Ti<sub>2</sub>CuAl [Cmmm], at 2 GPa by r²SCAN → mean density of states in a window of roughly ±0.2 eV centred on E<sub>F</sub> 0.912 states/eV per atom, Fermi velocity averaged over the Fermi surface 3.228 10⁵ m/s
Mo<sub>4</sub>O<sub>5</sub> [I4/m] by GGA-PBE (remark: doubtful: the cell's symmetry or starting geometry may have kept it from a lower structure) → mean density of states in a window of roughly ±0.2 eV centred on E<sub>F</sub> 0.683 states/eV per atom
SnHgSe<sub>2</sub> [P-6m2] by r2SCAN+rVV10 → mean density of states in a window of roughly ±0.2 eV centred on E<sub>F</sub> 0.188 states/eV per atom
TiPdZn2 [Fm-3m], +0.8% uniaxial strain along [110] by AM05 → mean density of states in a window of roughly ±0.2 eV centred on E<sub>F</sub> 0.492 states/eV per atom, Fermi velocity averaged over the Fermi surface 3.157 10⁵ m/s, strain energy E<sub>s</sub> 0.352 meV atom⁻¹, σ (uniaxial, tension positive) 1.054 GPa
SrMnCoAs2 [I-4m2], +0.8% biaxial strain in the (001) plane by RPBE → mean density of states in a window of roughly ±0.2 eV centred on E<sub>F</sub> 0.590 states/eV per atom
ordered Ta<sub>0.25</sub>Nb<sub>0.75</sub>C [C2/m] by revTPSS → mean density of states in a window of roughly ±0.2 eV centred on E<sub>F</sub> 0.359 states/eV per atom
CoSb2 [Pnnm] by GGA-PBEsol → mean density of states in a window of roughly ±0.2 eV centred on E<sub>F</sub> 0.308 states/eV per atom
TiVCN [R3m] by PW91 → mean density of states in a window of roughly ±0.2 eV centred on E<sub>F</sub> 0.440 states/eV per atom, Fermi velocity averaged over the Fermi surface 4.097 10⁵ m/s
NiSi<sub>2</sub> [Fm-3m] by optB88-vdW → mean density of states in a window of roughly ±0.2 eV centred on E<sub>F</sub> 0.301 states/eV per atom, Fermi velocity averaged over the Fermi surface 7.178 10⁵ m/s
ordered Nb<sub>0.5</sub>Ta<sub>0.5</sub>Mo [Fm-3m] by GGA-PBEsol → mean density of states in a window of roughly ±0.2 eV centred on E<sub>F</sub> 0.586 states/eV per atom
Cu<sub>2</sub>In<sub>3</sub>Sn [Amm2] by GGA-PBEsol → mean density of states in a window of roughly ±0.2 eV centred on E<sub>F</sub> 0.372 states/eV per atom
α-Ga by LDA → mean density of states in a window of roughly ±0.2 eV centred on E<sub>F</sub> 0.203 states/eV per atom
ordered Hf<sub>0.75</sub>Ti<sub>0.25</sub>B [Cmmm] by AM05 → mean density of states in a window of roughly ±0.2 eV centred on E<sub>F</sub> 0.534 states/eV per atom
Ti<sub>3</sub>V<sub>2</sub>N<sub>5</sub> [R-3m], +3% strain along [0001], no Poisson relaxation by GGA-PBEsol (remark: doubtful) → mean density of states in a window of roughly ±0.2 eV centred on E<sub>F</sub> 0.521 states/eV per atom, strain energy E<sub>s</sub> 12.64 meV atom⁻¹
S [Pm-3m] by PBE+D3(BJ) → mean density of states in a window of roughly ±0.2 eV centred on E<sub>F</sub> 0.450 states/eV per atom, Hill shear modulus 19.40 GPa, Young's modulus (Voigt–Reuss–Hill average) 54.42 GPa, C<sub>11</sub> 141.7 GPa, C<sub>12</sub> 68.62 GPa, C<sub>44</sub> 12.33 GPa; vs observed: S (Fddd): Young's modulus = 19.4 GPa; S (amorphous, glassy): shear modulus = 2.1 GPa (273 K)
WTe<sub>2</sub>, two-dimensional crystal, +4% in-plane uniaxial strain perpendicular to the shortest lattice vector by GGA-PBE → mean density of states in a window of roughly ±0.2 eV centred on E<sub>F</sub> 0.233 states/eV per atom, strain energy E<sub>s</sub> 18.04 meV atom⁻¹, 2D uniaxial stress σ (positive in tension) 3.650 N/m